Calculated properties

CCC* → C2* + C* on Mo(110); rev-vdW-DF2; TS bond distance of the cleaving C–C bond: 1.87 Å; TS imaginary mode frequency with a frozen slab (absolute value): 446 1/cm; net QTAIM charge on the adsorbate in the transition state: -2.20 e; ZPE correction to the forward barrier: -0.06 eV